Simulation summary

Cu2ZnSnSe4 (I-42m) (-2% biaxial strain in the (110) plane) was studied in PET-OMAD-S (machine-learned potential), where its lowest ω_opt(Γ) (< 0 if imaginary) equals 54.39 1/cm. Within HSE, In2Al5N4As3 (Cm) (on the lattice of In2Ga5N4As3) is found to have a computed bandgap of 0.00 eV. Within HSE, Sc2SbAsO6 (R3m) is found to have a cell volume per atom of 14.7 A^3/atom. TaWMo2Si8 (Pmmm) was studied in r2SCAN+SOC, where its formation energy from the elements equals -0.40 eV atom⁻¹. Within rVV10, Sn3ZnO4 (Amm2) (-3% biaxial strain in (001), no Poisson relaxation) (remark: without LO-TO splitting) is found to have a highest Γ-point phonon frequency of 526 1/cm. Within PET-OMAD-S (machine-learned potential), Ta2NbSi2 (P4/mbm) is found to have a Voigt–Reuss–Hill shear modulus of 107.9 GPa, a Young's modulus E in the Hill approximation of 272.9 GPa, a C11 of 338.0 GPa, a C12 of 124.7 GPa, a C13 of 132.4 GPa and a C33 of 285.1 GPa. Within OFR2, CoNi2Ga (P4/mmm) (-3% axial strain in the [001] direction) is found to have a density of states within about 0.2 eV of the Fermi energy of 0.787 states/eV per atom, a mean magnitude of the group velocity on the Fermi surface of 2.285 10⁵ m/s, a spin polarisation of the electronic states near the Fermi level of -71.87 %, a largest atomic spin magnetic moment of 1.571 Bohr magnetons, a strain-induced change in total energy of 3.662 meV atom⁻¹ and a uniaxial stress (+ tensile, − compressive) of -3.410 GPa. Pb2O3 (lead sesquioxide) (P21/c) (+1% axial strain in the [100] direction) was studied in DD-RSH-CAM, where its computed lowest direct band-gap energy E_dir equals 2.593 eV. Within TM, In2Al3N5 (I-4m2) is found to have a cell volume per atom of 12.3 A^3/atom. Sr3SeO6 (R-3) was studied in TM, where its formation energy from the elements equals -2.24 eV atom⁻¹. Nb3RuCN3 (Pm) was studied in optPBE-vdW, where its density of states within about 0.2 eV of the Fermi energy equals 0.420 states/eV per atom. Within CHGNet 0.3.0 (machine-learned potential), SnSi7 (P3m1) (-0.8% axial strain in the [1-100] direction) is found to have a cell volume per atom of 22.1 A^3/atom. cubic hafnium(IV) nitride (I-43d) (ε = +3% along [110], all other strain components zero) was studied in r²SCAN, where its strain-induced change in total energy equals 8.433 meV atom⁻¹ and its uniaxial stress (+ tensile, − compressive) equals 7.168 GPa. La2TiNbGe2 (P-4m2) ((001) biaxial strain, ε = -1%) was studied in r2SCAN+D3(BJ)+SOC, where its computed bandgap equals 0.00 eV. Zr2N2Se (P-3m1) was studied in GGA-PBEsol (remark: without LO-TO splitting), where its highest Γ-point phonon frequency equals 573 1/cm. Within HSE, B2 RhIn (+1.6% biaxial strain in (110), no Poisson relaxation) is found to have a computed bandgap of 0.00 eV.